DFT results

[r2SCAN] monoclinic Ba₂₄IrO(BO₂)(BO₃)₇P₇ (space group Cm): formation energy per atom = -2.40 eV atom⁻¹
[r2SCAN] orthorhombic Li₂Si₂O₅ (space group Pbcn), neutral O vacancy: vacancy-induced change in total magnetic moment = 0.00 μB
[r2SCAN] RhV7S14 (space group P-3): shear modulus of elasticity = 42 GPa, Young's modulus E = 102 GPa
[r2SCAN+rVV10] NiAs-type RhTe: formation energy per atom = -0.35 eV atom⁻¹
[r2SCAN] cubic In₂Rh₂O₇ (space group Fd3̄m): formation energy per atom = -1.32 eV atom⁻¹
[PBEsol] tetragonal Lu₂CuAl (space group P4/mmm): volumetric mass density = 9.20 g/cm³, E_hull (compound itself excluded from the hull) = 25 meV/atom, Fermi-level density of states = 0.64 per eV per atom
[HSE06] monoclinic LiMg₁₄InSeS₁₅ (space group Cm): total magnetic moment per atom = 0.00 μ_B/atom
[r2SCAN+D4] monoclinic GaTeI (space group P2₁/c): volumetric mass density = 5.03 g/cm³, E_hull (compound itself excluded from the hull) = -34 meV/atom; vs experiment: GaTeI (phase not stated): density = 4.75 g/cm³
[r2SCAN+rVV10] orthorhombic MgAlSbSe (space group Pca2₁): volumetric mass density = 3.78 g/cm³, E_hull (compound itself excluded from the hull) = 73 meV/atom, cohesion energy = 3.55 eV atom⁻¹
[r2SCAN] triclinic Ca₁₄Ac₇P₆NI₂₈ (space group P1): calculated band-gap energy = 1.99 eV
[HSEsol] tetragonal Th₂N₂Po (space group I4/mmm): atomic volume = 22.0 Å³/atom
[HSE06] rhombohedral CaPbTe₂ (space group R3̄m): calculated direct gap E_g^dir = 2.04 eV, calculated fundamental gap including spin–orbit effects = 1.16 eV